First-principles data

Crystal, Symmetry, Case, Theory, Result
monoclinic Ni4GeSi3, "Pm, No. 6", -3% equibiaxial strain in (001), DFT-PBEsol, longest distance from Ge to its first shell of neighbours 2.639 Å; strain normal to the (001) plane 3.519 %
monoclinic Si2GeO6, "C2, No. 5", +2.4% equibiaxial strain in (001), DFT-PBEsol, longest distance from Ge to its first shell of neighbours 1.760 Å; strain normal to the (001) plane -0.898 %
orthorhombic TiGeO4, "Pmmm, No. 47", uniaxial strain ε = -1% along [100], DFT-PBE, longest distance from Ge to its first shell of neighbours 2.002 Å; mean transverse strain 0.350 %
ZnGeCSe, I212121, -, DFT-PBEsol, longest distance from Ge to its first shell of neighbours 1.961 Å
triclinic KLi3GeO4, "P-1, No. 2", -1% equibiaxial strain in (001), DFT-PBEsol, longest distance from Ge to its first shell of neighbours 1.845 Å; strain normal to the (001) plane 0.604 %
Sn3Ge3Si6N16, P1, -, DFT-r2SCAN, longest distance from Ge to its first shell of neighbours 1.938 Å
Ge4S3Se5, C2, -1% biaxial strain in the (001) plane, DFT-PBE, longest distance from Ge to its first shell of neighbours 2.393 Å; strain normal to the (001) plane 0.253 %
monoclinic Ge2SiN4, "Cc, No. 9", at 4 GPa, DFT-PBEsol, longest distance from Ge to its first shell of neighbours 1.865 Å; change in volume -1.775 %
orthorhombic Ti2SiGe3, "C222, No. 21", -1% equibiaxial strain in (001), DFT-PBEsol, longest distance from Ge to its first shell of neighbours 3.284 Å; strain normal to the (001) plane 0.344 %
monoclinic Ge2BiSb3Te8, "Pm, No. 6", +2% equibiaxial strain in (001), rev-vdW-DF2, longest distance from Ge to its first shell of neighbours 2.903 Å; strain normal to the (001) plane -2.139 %
orthorhombic SiGe, "Imm2, No. 44", -0.75% equibiaxial strain in (100), DFT-PBEsol, longest distance from Ge to its first shell of neighbours 2.447 Å; strain normal to the (100) plane 0.396 %
monoclinic Si2GeN4, "P21/m, No. 11", uniaxial strain ε = -1% along [010], DFT-PBEsol, longest distance from Ge to its first shell of neighbours 1.851 Å; mean transverse strain 0.197 %